First-principles data

hybrid DFT (HSE06) gives tetragonal Ba4PBiSe [I4mm] a calculated band gap Eg of 0.8 eV.
DFT (r2SCAN) gives minium (lead tetroxide) (-2% biaxial strain in the (100) plane) a ΔE vs. the undeformed cell of 2.675 meV atom⁻¹ and a ⟨σ∥⟩ (tension positive) of -1.062 GPa.